- MgAgZn2 (P4/mmm): MS2 (remark: doubtful: it includes the strain energy of another functional's geometry) formation energy per atom -0.07 eV/atom